DFT results

With PBEsol, we obtain for Mo_V in AlB2-type VB2 (#191) (substituted fraction x = 1/8) a substitution energy of 1.4 eV.
Calculations on Pd substituting for Cu in Ni2CuAl3 (P4/mmm) (1 in 4) with PBEsol yield a substitution energy of -1.3 eV.
With HSE06, we obtain for a (110) slab of SrCoTeO5 (#15) (10.4 Å thin film) a calculated band gap of 3.1 eV.
With PBEsol, we obtain for a (100) slab of YB2C (#55) (10.0 Å thin film) a workfunction of 3.1 eV.
With PET-OMat-S (machine-learned potential), we obtain for Pd2AgCu3 (#123) (remark: without LO-TO splitting) a highest-frequency Γ mode without LO–TO splitting of 206 cm^-1.
With PBEsol, we obtain for a (10-10) slab of MgZrAl (#189) (6.8 Å thin film) a DOS within ~0.2 eV of E_F of 1.085 states/eV per atom.
With PBEsol+SOC, we obtain for a (100) slab of tetragonal Sr2FeMoO6 (#87) (5.5 Å thin film) a total magnetic moment per atom of 0.4 Bohr magnetons per atom.
With SG4, we obtain for neutral As_Pt (next to 1 As) in Ba2Pt8As (#8) (33-atom host supercell) a DOS within ~0.4 eV of E_F of 0.560 states/eV per atom.
Calculations on a (11-20) slab of LaYSeS (#160) (12.1 Å thin film) with HSE06 yield a DOS within ~0.2 eV of E_F of 0.346 states/eV per atom.
Calculations on a neutral Pt vacancy (5-fold site) in Ca2TaPt3Ge4 (P-4m2) (30-atom cell, from the pure elements) with r2SCAN-L (remark: doubtful: it includes the strain energy of another functional's geometry) yield a formation energy E_f of 1.4 eV.
With MS0, we obtain for La3GeS2 (Immm) a DOS within ~0.2 eV of E_F of 0.323 states/eV per atom.
With HSEsol, we obtain for CeAgPb (P63mc) a DOS within ~0.4 eV of E_F of 0.149 states/eV per atom, a spin polarisation near the Fermi level of 24.41 % and a largest local magnetic moment (spin contribution) of 1.007 μ_B.